Crystal	Space group	Theory	L* value	CIE a*	CIE b*	Colour coordinate C* (CIELAB)
Rh3In	I4/mmm	r2SCAN	86	1	0.00	1
W7Mo5	Cmmm	r2SCAN	80	0.00	2	2
VCuGe2	P4/nmm	r2SCAN	79	-2	5	5
YAu₃	Pmmn	r2SCAN	82	0.00	12	12
Mn3Co	Cmcm	r2SCAN	79	2	-3	4
Y5Ag2Bi	I4/mcm	r2SCAN	72	3	9	10
La3Pd2Zn2Si4	Immm	r2SCAN	73	-2	2	3
TaPd₂Pt	I4/mmm	r2SCAN	78	1	-4	4
Ca3In12Ga	P4/mmm	r2SCAN	94	0.00	2	2
Ba₂LaFe₂O₇	I4/mmm	r2SCAN+U	44	1	-8	8
GaRh₅S₈	F-43m	r2SCAN	72	2	3	4
Sc₅Rh₄Cu	P4/mmm	r2SCAN	73	8	18	20
CuAu₅Si	P4/mmm	r2SCAN	88	1	15	15
YRhGa3	Pm-3m	r2SCAN	77	-3	1	3
Zr₃FeRh₂	P4/mmm	r2SCAN	76	1	5	5
CaSc3Ga4	P4/mmm	r2SCAN	80	-1	-3	3
Sr3Mg2Zn9	Immm	r2SCAN	86	0.00	2	2
V5Si	Cmmm	r2SCAN	77	1	-2	3
SrPdIn₂	Cmcm	r2SCAN	77	-2	-1	2
Ba₂AuGa₇	P4mm	r2SCAN	80	1	0.00	1
Sc₄Rh₂CuAg	R-3m	r2SCAN	70	4	11	12
La4P2Te	R-3m	r2SCAN+rVV10	57	-1	-7	7
Bi₂Te	P-3m1	r2SCAN+rVV10	88	-3	-3	4
LaPt₄Bi₁₂	Im-3	r2SCAN+rVV10	83	0.00	1	1